{"compound": "Ir(111) slab with an adatom", "system": "added Ir atom (originally bonded to 3 Ir) carrying 3 hfac, 1.59 nm² cell", "method": "r²SCAN+rVV10", "Bader charge of the Ir atom [e]": 1.31, "total Bader charge of the ligands [e]": -2.78, "outward displacement of the Ir atom [Å]": 0.54, "length of the Ir atom's shortest bond to the surface [Å]": 2.59, "number of the Ir atom's remaining bonds to the surface": 1}
{"compound": "tetragonal ZrO2", "system": "Ir-on-Zr substitution", "method": "r²SCAN", "Bader charge of the Ir atom (defect charge +7) [e]": 2.48, "Bader charge of the Ir atom (defect charge +5) [e]": 2.43, "Bader charge of the Ir atom (defect charge +2) [e]": 2.34, "Bader charge of the Ir atom (defect charge 0) [e]": 1.82, "Bader charge of the Ir atom (defect charge -1) [e]": 1.46, "Bader charge of the Ir atom (defect charge -3) [e]": 0.57}
{"compound": "GeSi3", "space_group": "P-4m2", "system": "Ir on Ge's site, an ordered alloy", "method": "r²SCAN", "remark": "may be far off, from a poor partition", "Bader charge of the Ir atom (defect charge +1) [e]": -1.95, "Bader charge of the Ir atom (defect charge 0) [e]": -2.13, "Bader charge of the Ir atom (defect charge -1) [e]": -2.18}
{"compound": "Si2ON2", "space_group": "Cmc21, #36", "system": "Ir-on-Si substitution", "method": "r²SCAN", "Bader charge of the Ir atom (defect charge +2) [e]": 1.71, "Bader charge of the Ir atom (defect charge +1) [e]": 1.58, "Bader charge of the Ir atom (defect charge 0) [e]": 1.37, "Bader charge of the Ir atom (defect charge -2) [e]": 0.58, "Bader charge of the Ir atom (defect charge -3) [e]": 0.23, "Bader charge of the Ir atom (defect charge -4) [e]": -0.20}
{"compound": "zinc-blende AlAs", "system": "Ir-on-Al substitution", "method": "r²SCAN", "Bader charge of the Ir atom (defect charge +2) [e]": -0.17}